Ga₂PAs in R3m, no. 160, R3m order with 12% unlike pairs by PET-MAD-S 1.6 (machine-learned potential) → volume 21 Å³ per atom